Simulation summary

Within HSE12s, Fe5Ni6Sn in No. 12 is found to have a calculated band gap of 0.00 eV. moissanite-6H (SiC) (+0.75% [1-100]/[11-20] shear strain) was studied in HSE06 hybrid DFT, where its calculated band gap equals 2.88 eV. Experimentally, unstrained SiC (6H, P63mc) has a band gap of 3.02 eV (low temperature).